Cu$_{5}$MgY$_{4}$ in P4/mmm, #123 by DFT-r2SCAN → unscreened plasma energy of free electrons 4.67 eV, least unscreened plasma energy over polarisations 4.20 eV, lowest plasmon 12.12 eV, plasmonic quality −ε1/ε2 at 633 nm 0.57, sunlight absorbed by an opaque piece 36 %, daylight through a 10 nm film 42 %